First-principles data

formula & symmetry & system & theory & remark & result \\
\hline
Sr$_{2}$HfTiO$_{6}$ & P4mm, no. 99 & - & PBE & doubtful & mean NN distance 2.128 Å \\
sphalerite (ZnS) & - & +1% axial strain along [110] at fixed cross-section & PBE & - & mean NN distance 2.363 Å; shortest S–X distance (X in the first shell) 2.363 Å; longest center-to-vertex distance in the S coordination polyhedron 2.368 Å \\
Nb$_{2}$SiC & P4/mmm, no. 123 & under biaxial strain of +2% in the (001) plane, other dimensions fixed & PBE & - & mean NN distance 2.424 Å; shortest Nb–X distance (X in the first shell) 2.424 Å; longest center-to-vertex distance in the Nb coordination polyhedron 2.467 Å \\
TaO$_{2}$ & P4$_{2}$/mnm, no. 136 & cell parameters taken from HfO$_{2}$ & r2SCAN & - & mean NN distance 2.046 Å; average nearest-neighbor distance at the 6-coordinate Ta site 2.094 Å \\